At the DFT-HSE06 level, AgGaSe2 (P-4m2) shows a calculated direct band gap of 0.89 eV, a ρ of 5.55 g/cm³ and a signed distance to the hull of all other phases (positive above) of 34 meV per atom. When AgGaSe2 (chalcopyrite, I-42d) is measured, the band gap is 1.83 eV (300 K) and the density is 5.84 g/cm³ (X-ray).